monoclinic C$_{10}$H$_6$O$_6$ [No. 15], at p = 1.5 GPa by SOGGA11 (remark: doubtful) -> hole mass (harmonic mean over directions) 3.320 m_e
tetragonal Tl$_2$TaSCl$_5$ [No. 107] by r²SCAN -> hole mass (harmonic mean over directions) 1.141 m_e
trigonal Cs$_3$ClBr$_2$ [No. 164] by TPSS (remark: doubtful) -> hole mass (harmonic mean over directions) 2.416 m_e
C10H10F4N2Zn [P21/c] by rVV10 -> hole mass (harmonic mean over directions) 4.022 m_e
RbSeO2F [P21/m], +1.6% biaxial strain in the (001) plane, other dimensions held by GGA-PBEsol -> hole mass (harmonic mean over directions) 3.775 m_e, energy relative to the unstrained cell 0.853 meV/atom, mean in-plane stress, positive in tension 0.710 GPa
tetragonal CsBe$_4$As$_3$ [No. 123], uniaxial strain ε = -1.5% along [001] by PBEsol+D3 -> hole mass (harmonic mean over directions) 0.235 m_e, energy relative to the unstrained cell 0.907 meV/atom, uniaxial stress, positive in tension -1.052 GPa
tetragonal Cd$_2$SiTe$_4$ [No. 121] by r²SCAN -> hole mass (harmonic mean over directions) 0.510 m_e, shear modulus (Hill average) 12.58 GPa, Young's modulus (Hill average) 32.54 GPa, elastic constant C11 41.18 GPa, elastic constant C12 13.87 GPa
Pb4CdS4Te [I4/m], +0.5% uniaxial strain along [100] by r²SCAN (remark: doubtful) -> hole mass (harmonic mean over directions) 0.397 m_e
hexagonal RbKNaAs [No. 186] by DFT-LDA (remark: doubtful: the gap is so narrow that the bands may be inverted) -> hole mass (harmonic mean over directions) 0.847 m_e
tetragonal Sr$_2$LiAuO$_4$ [No. 123] by DFT-LDA -> hole mass (harmonic mean over directions) 1.243 m_e
rhombohedral Cd$_2$Sc$_3$AlO$_8$ [No. 166], in the unit cell of Zn$_2$Sc$_3$AlO$_8$ by r²SCAN -> hole mass (harmonic mean over directions) 0.949 m_e
rhombohedral LaY$_3$Hf$_4$O$_{14}$ [No. 166], under biaxial strain of -1% in the (0001) plane by vdW-DF2 (remark: doubtful) -> hole mass (harmonic mean over directions) 0.800 m_e
Pb7S6Te [R-3m] by GGA-PBEsol (remark: doubtful: the gap is so narrow that the bands may be inverted) -> hole mass (harmonic mean over directions) 0.105 m_e
orthorhombic AuAlO$_2$ [No. 33] by GGA-PBEsol -> hole mass (harmonic mean over directions) 1.788 m_e
orthorhombic Li$_{12}$As$_2$BiP [No. 44], uniaxial strain ε = -3.6% along [010] by r²SCAN (remark: doubtful) -> hole mass (harmonic mean over directions) 0.466 m_e
orthorhombic CaZn$_2$O$_3$ [No. 71] by TASK -> hole mass (harmonic mean over directions) 1.173 m_e